Computed values

Formula & System & Method & Remark & Maximum Gibbs energy rise from the reactants or any minimum to a later transition state at 25 °C [kJ mol⁻¹] & log10(k$_{Eyring}$/s⁻¹) per bond at 25 °C with 1 mol/L etchant & log10 of the bimolecular Eyring rate constant per bond (L mol⁻¹ s⁻¹, 25 °C, dilute limit) \\
\hline
aqueous cleavage of the Si-O bond of Si(NH2)(OH)2-OSiH3 (a cluster model of silicon oxynitride) by HO2⁻ (keeping its O-O bond) & plus 3 explicit H2O, etchant conc. 1 M, proceeding associatively & ωB97M-V/SMD//B3LYP-D4 & this method missed its lab check & 44.8 & 4.9 & 5.8 \\